DFT results

[SevenNet-0 (machine-learned potential)] Al₃As₂Ga₅N₃Sb₃ [P3m1] (remark: doubtful: the cell and its end members may not have kept one structure): enthalpy of mixing ΔH_mix from the P3m1 end members Ga₅Al₃N₃As₅ and Ga₅Al₃N₃Sb₅ = -5.163 meV atom⁻¹
[DFT (PBE)] Ga5Al3N3Sb4As [P3m1] (remark: doubtful: it includes the strain energy of another functional's geometry): enthalpy of mixing ΔH_mix from the P3m1 end members Ga₅Al₃N₃As₅ and Ga₅Al₃N₃Sb₅ = 12.43 meV atom⁻¹